DFT results

The (1 1 0) face of CrFeSi (space group F-43m, no. 216) (13.1 Å film) was studied in TM, where its surface formation energy equals 3.23 J/m^2.

Within r²SCAN+D4, the (1 1 0) face of BaCaAu2 (space group P4/mmm, no. 123) (8.0 Å film) is found to have a surface formation energy of 0.63 J/m^2.

The (100) surface of CaNiSiGe2 (space group I4mm) (8.4 Å film) was studied in vdW-DF-cx (remark: doubtful: it includes the strain energy of another functional's geometry), where its surface formation energy equals 1.07 J/m^2.

Within PET-OMAD-S (machine-learned potential), the (11-20) face of RbIrTe2 (space group R-3m, no. 166) (8.2 Å film) is found to have a surface formation energy of 0.62 J/m^2.

Within HISS, the (1 0 0) face of Sr2PtZn (space group P2_1/m, no. 11) (5.8 Å film) (remark: doubtful: it includes the strain energy of another functional's geometry) is found to have a surface formation energy of 0.50 J/m^2.

The (1 1 0) face of Zr2TiNbN4 (space group P4mm, no. 99) (8.9 Å film) was studied in MACE-MPA-0 (machine-learned potential), where its surface formation energy equals 1.21 J/m^2.

Within r2SCAN meta-GGA, the (101) surface of VCr4Al (space group P4/mmm) (10.9 Å film) (remark: doubtful: it includes the strain energy of another functional's geometry) is found to have a surface formation energy of 3.02 J/m^2.

Within SevenNet-0 (machine-learned potential), the (11-20) face of Ag5Al3 (space group R3m, no. 160) (4.4 Å film) (remark: doubtful: the cells may differ in a second way, such as a distortion that only some of them made, so their differences needn't come from the stated change) is found to have a surface formation energy of 0.87 J/m^2.

Within vdW-DF-cx, the (1 0 1) face of VPt4 (space group I4/m, no. 87) (9.8 Å film) (remark: doubtful: it includes the strain energy of another functional's geometry) is found to have a surface formation energy of 2.79 J/m^2.

Within HSE06 hybrid DFT, the (11-20) face of BaRuPtO6 (space group P312, no. 149) (7.9 Å film) (remark: doubtful: it includes the strain energy of another functional's geometry) is found to have a surface formation energy of 0.68 J/m^2.

Within WC, the (110) surface of Ga2Al3N5 (space group I4/mmm) (8.2 Å film) (remark: doubtful: it includes the strain energy of another functional's geometry) is found to have a surface formation energy of 1.24 J/m^2.

Within r²SCAN+SOC, the (0 1 0) face of La2PtCuGe4 (space group Amm2, no. 38) (10.9 Å film) (remark: doubtful: it includes the strain energy of another functional's geometry) is found to have a surface formation energy of 1.17 J/m^2.

The (1 1 0) face of SrCa2Al (space group P4/mmm, no. 123) (5.3 Å film) was studied in DFT-LDA, where its surface formation energy equals 0.72 J/m^2.

The (110) surface of PtAg3Zn4 (space group P4/mmm) (8.2 Å film) was studied in DFT (PBEsol), where its surface formation energy equals 1.25 J/m^2.

The (10-10) face of CrRhAs (space group P-62m, no. 189) (5.5 Å film) was studied in DFT (PBEsol) (remark: not the ground state), where its surface formation energy equals 1.66 J/m^2.

The (0 0 1) face of ZrSnO4 (space group C2/c, no. 15) (5.7 Å film) was studied in r²SCAN+rVV10, where its surface formation energy equals 1.87 J/m^2.